Calculated properties

| formula | space group | system | functional | result |
|---|---|---|---|---|
| α-germanium(II) selenide | Pnma, no. 62 | Nb_Ge, with 6.25% niobium | PBEsol+DMFT | maximum PM-phase persistent d-shell moment 2.551 μ_B; maximum instantaneous local moment of a d shell 2.829 μ_B |
| Zr2PtPdGa2 intermetallic | Amm2, no. 38 | - | r²SCAN | a-axis lattice constant 5.906 angstrom; b-axis length 4.476 angstrom; c-axis lattice parameter 7.758 angstrom; crystal density 10.10 g/cm³; mean nearest-neighbor separation 2.704 angstrom; average bond length from Ga to its 11 closest atoms 2.866 angstrom |